Relaxed structures from a DFT study of Zr on Al's site next to interstitial N in AlN (P63mc)

They can include metastable forms, forms that only their symmetry keeps from distorting, and reference structures, such as a clean host or a free molecule. Many lattices were held, and may come from another functional. Learned potentials proposed many of the starting structures, and made any amorphous part.

A supercell with the defect (35 Al, 37 N and 1 Zr atoms), relaxed in r2SCAN:
73
Lattice="-7.7678 -2.6908 -4.9789 7.7678 2.6908 -4.9789 4.6607 -8.0725 4.9789" pbc="T T T"
N 1.555 -0.894 -8.086
N -1.562 -0.9 -7.974
Al 0.042 -1.826 -7.534
N -3.304 -1.898 -5.651
N -1.539 -4.453 -5.558
N 1.581 -4.515 -5.58
N 4.679 -4.461 -5.562
N 0.179 -1.892 -5.646
N 3.134 -1.813 -5.57
N 4.624 0.888 -5.518
Zr -1.533 -0.911 -5.107
Al 1.533 -6.282 -4.967
Al 4.661 -6.254 -4.977
Al -3.149 -3.633 -4.954
Al 0.052 -3.636 -4.95
Al 3.119 -3.598 -4.969
Al 4.678 -0.928 -4.973
Al 6.201 1.798 -4.978
Al 1.625 -0.903 -4.943
N -1.725 -1.643 -3.172
N -0.97 -0.369 -3.181
N -4.68 -6.31 -3.077
N 1.541 -6.287 -3.091
N 4.671 -6.261 -3.095
N 7.724 -6.296 -3.074
N -1.517 -6.227 -3.078
N -3.188 -3.713 -3.069
N 0.095 -3.636 -3.075
N 3.14 -3.614 -3.078
N 6.239 -3.582 -3.079
N 1.669 -0.92 -3.066
N 4.694 -0.931 -3.094
N 7.772 -0.91 -3.108
Al -0.004 -7.17 -2.485
Al 6.173 -7.188 -2.484
Al -3.065 -7.08 -2.477
Al 3.105 -7.114 -2.541
Al -4.71 -4.546 -2.48
Al 1.597 -4.509 -2.476
Al 4.691 -4.476 -2.485
Al 7.774 -4.498 -2.488
Al -1.526 -4.434 -2.505
Al 0.059 -1.811 -2.504
Al 3.158 -1.829 -2.477
Al 6.236 -1.794 -2.482
Al 9.305 -1.792 -2.49
Al 4.588 0.855 -2.545
Al -3.302 -1.961 -2.415
N 3.103 -6.959 -0.671
N -1.608 -9.871 -0.605
N 0.007 -7.184 -0.577
N 6.189 -7.185 -0.581
N -1.538 -4.475 -0.605
N 1.547 -4.46 -0.587
N 7.761 -4.484 -0.594
N 4.69 -4.437 -0.594
N -0.02 -1.781 -0.586
N 3.091 -1.833 -0.591
N 10.861 -4.465 -0.548
Al -0.075 -8.989 -0.005
Al -1.54 -6.261 0.004
Al 7.733 -6.265 0.014
Al 1.532 -6.225 0.004
Al 4.674 -6.208 0.025
Al -0.001 -3.576 -0.024
Al 3.108 -3.601 0.005
Al 6.229 -3.559 0.01
Al 1.553 -0.899 -0.03
N 1.543 -6.269 1.902
N 7.739 -6.263 1.889
N 4.727 -6.126 1.909
Al 6.188 -7.186 2.476
Al 3.163 -6.924 2.561

A supercell with the defect (35 Al, 37 N and 1 Zr atoms), relaxed in HSE06:
73
Lattice="-7.7678 -2.6908 -4.9789 7.7678 2.6908 -4.9789 4.6607 -8.0725 4.9789" pbc="T T T"
N 1.556 -0.894 -8.086
N -1.562 -0.9 -7.974
Al 0.043 -1.826 -7.534
N -1.54 -4.453 -5.558
N 1.581 -4.515 -5.579
N 4.678 -4.462 -5.561
N -3.298 -1.894 -5.65
N 0.174 -1.889 -5.645
N 3.133 -1.812 -5.569
N 4.625 0.889 -5.518
Zr -1.531 -0.911 -5.106
Al 1.533 -6.282 -4.968
Al 4.661 -6.254 -4.977
Al -3.148 -3.631 -4.954
Al 0.051 -3.635 -4.95
Al 3.118 -3.598 -4.97
Al 4.678 -0.928 -4.974
Al 6.201 1.798 -4.978
Al 1.624 -0.903 -4.944
N -1.723 -1.634 -3.176
N -0.978 -0.376 -3.184
N -4.68 -6.31 -3.076
N 1.541 -6.287 -3.09
N 4.671 -6.261 -3.095
N 7.724 -6.295 -3.073
N -1.517 -6.227 -3.078
N -3.187 -3.713 -3.068
N 0.095 -3.635 -3.075
N 3.141 -3.614 -3.078
N 6.239 -3.582 -3.079
N 1.668 -0.92 -3.065
N 4.694 -0.931 -3.093
N 7.772 -0.91 -3.108
Al -0.004 -7.171 -2.485
Al 6.173 -7.188 -2.484
Al -3.064 -7.081 -2.477
Al 3.105 -7.115 -2.541
Al -4.71 -4.546 -2.481
Al 1.597 -4.509 -2.477
Al 4.691 -4.477 -2.485
Al 7.773 -4.498 -2.488
Al -1.526 -4.433 -2.506
Al 0.061 -1.812 -2.504
Al 3.158 -1.829 -2.477
Al 6.236 -1.794 -2.482
Al 9.306 -1.792 -2.49
Al 4.588 0.855 -2.545
Al -3.299 -1.961 -2.417
N 3.102 -6.965 -0.67
N -1.608 -9.871 -0.605
N 0.007 -7.184 -0.576
N 6.189 -7.185 -0.581
N -1.538 -4.475 -0.605
N 1.547 -4.46 -0.587
N 7.761 -4.484 -0.594
N 4.69 -4.438 -0.594
N -0.02 -1.781 -0.586
N 3.092 -1.832 -0.59
N 10.862 -4.465 -0.548
Al -0.075 -8.989 -0.005
Al -1.54 -6.261 0.003
Al 7.733 -6.266 0.013
Al 1.532 -6.225 0.003
Al 4.673 -6.21 0.026
Al -0.001 -3.576 -0.024
Al 3.108 -3.6 0.005
Al 6.229 -3.559 0.009
Al 1.553 -0.898 -0.03
N 1.543 -6.269 1.902
N 7.739 -6.264 1.889
N 4.726 -6.128 1.91
Al 6.187 -7.186 2.476
Al 3.164 -6.927 2.559

A supercell with the defect (35 Al, 37 N and 1 Zr atoms), relaxed in PBEsol:
73
Lattice="-7.7678 -2.6908 -4.9789 7.7678 2.6908 -4.9789 4.6607 -8.0725 4.9789" pbc="T T T"
N 1.556 -0.893 -8.088
N -1.563 -0.902 -7.971
Al 0.042 -1.826 -7.538
N -3.302 -1.895 -5.652
N -1.539 -4.452 -5.556
N 1.58 -4.515 -5.578
N 4.677 -4.46 -5.56
N 0.176 -1.89 -5.649
N 3.131 -1.811 -5.568
N 4.626 0.891 -5.516
Zr -1.533 -0.912 -5.124
Al 1.53 -6.283 -4.968
Al 4.66 -6.253 -4.979
Al -3.145 -3.628 -4.951
Al 3.116 -3.597 -4.969
Al 4.678 -0.928 -4.975
Al 6.201 1.797 -4.973
Al 0.049 -3.633 -4.947
Al 1.62 -0.901 -4.94
N -1.721 -1.642 -3.189
N -0.97 -0.373 -3.199
N -4.68 -6.312 -3.075
N 1.539 -6.289 -3.09
N 4.671 -6.261 -3.096
N 7.722 -6.294 -3.073
N -1.516 -6.223 -3.076
N -3.187 -3.712 -3.066
N 0.1 -3.635 -3.071
N 3.142 -3.615 -3.077
N 6.239 -3.581 -3.078
N 1.672 -0.921 -3.061
N 4.697 -0.932 -3.094
N 7.772 -0.911 -3.11
Al -0.006 -7.171 -2.483
Al 6.172 -7.189 -2.484
Al -3.064 -7.077 -2.475
Al 3.105 -7.116 -2.544
Al -4.713 -4.546 -2.479
Al 1.602 -4.513 -2.474
Al 4.692 -4.478 -2.484
Al 7.771 -4.498 -2.488
Al -1.524 -4.427 -2.506
Al 0.067 -1.813 -2.504
Al 3.164 -1.831 -2.474
Al 6.237 -1.794 -2.48
Al 9.304 -1.793 -2.489
Al 4.586 0.855 -2.548
Al -3.301 -1.958 -2.416
N 3.102 -6.964 -0.673
N -1.608 -9.871 -0.605
N 0.006 -7.184 -0.575
N 6.188 -7.186 -0.581
N -1.538 -4.474 -0.606
N 1.548 -4.462 -0.585
N 7.759 -4.484 -0.594
N 4.691 -4.44 -0.592
N -0.021 -1.779 -0.587
N 3.095 -1.834 -0.588
N 10.861 -4.469 -0.546
Al -0.075 -8.987 -0.003
Al -1.54 -6.259 0.004
Al 7.73 -6.264 0.013
Al 1.531 -6.229 0.006
Al 4.672 -6.214 0.028
Al -0.001 -3.576 -0.026
Al 3.11 -3.603 0.007
Al 6.228 -3.558 0.011
Al 1.556 -0.898 -0.032
N 1.54 -6.271 1.904
N 7.736 -6.263 1.89
N 4.726 -6.127 1.912
Al 6.185 -7.188 2.476
Al 3.161 -6.927 2.56

A supercell with the defect (35 Al, 37 N and 1 Zr atoms), relaxed in RPBE:
73
Lattice="-7.7678 -2.6908 -4.9789 7.7678 2.6908 -4.9789 4.6607 -8.0725 4.9789" pbc="T T T"
N 1.556 -0.892 -8.089
N -1.563 -0.902 -7.974
Al 0.042 -1.827 -7.54
N -3.306 -1.897 -5.653
N 0.18 -1.892 -5.651
N -1.539 -4.45 -5.556
N 1.581 -4.516 -5.579
N 4.678 -4.46 -5.56
N 3.132 -1.812 -5.568
N 4.625 0.892 -5.514
Zr -1.533 -0.911 -5.119
Al 1.53 -6.283 -4.967
Al 4.659 -6.253 -4.979
Al -3.146 -3.63 -4.951
Al 3.117 -3.598 -4.969
Al 4.678 -0.928 -4.975
Al 6.201 1.797 -4.975
Al 0.051 -3.634 -4.948
Al 1.622 -0.901 -4.94
N -1.723 -1.648 -3.181
N -0.963 -0.368 -3.192
N -4.681 -6.313 -3.075
N 1.538 -6.29 -3.09
N 4.671 -6.261 -3.096
N 7.723 -6.293 -3.073
N -1.515 -6.222 -3.076
N -3.189 -3.715 -3.066
N 0.102 -3.636 -3.072
N 3.143 -3.616 -3.077
N 6.239 -3.581 -3.078
N 1.674 -0.921 -3.061
N 4.698 -0.932 -3.094
N 7.772 -0.912 -3.11
Al 4.586 0.855 -2.55
Al -0.006 -7.171 -2.483
Al 6.171 -7.189 -2.484
Al -3.064 -7.074 -2.475
Al 3.105 -7.116 -2.546
Al -4.716 -4.547 -2.479
Al 1.603 -4.513 -2.474
Al 4.693 -4.478 -2.484
Al 7.771 -4.499 -2.488
Al -1.523 -4.426 -2.507
Al 0.069 -1.814 -2.503
Al 3.165 -1.832 -2.475
Al 6.238 -1.794 -2.48
Al 9.303 -1.794 -2.49
Al -3.305 -1.96 -2.413
N 3.102 -6.959 -0.674
N -1.61 -9.871 -0.606
N 0.006 -7.184 -0.575
N 6.186 -7.186 -0.58
N -1.538 -4.474 -0.607
N 1.548 -4.461 -0.585
N 7.758 -4.484 -0.595
N 4.692 -4.438 -0.593
N -0.02 -1.78 -0.585
N 3.094 -1.835 -0.588
N 10.86 -4.469 -0.545
Al -0.077 -8.987 -0.004
Al -1.54 -6.259 0.003
Al 7.729 -6.264 0.013
Al 1.53 -6.227 0.005
Al 4.672 -6.211 0.028
Al -0.001 -3.576 -0.026
Al 3.11 -3.603 0.007
Al 6.229 -3.557 0.011
Al 1.555 -0.898 -0.033
N 1.54 -6.273 1.903
N 7.735 -6.262 1.89
N 4.728 -6.123 1.912
Al 6.185 -7.188 2.476
Al 3.161 -6.922 2.563
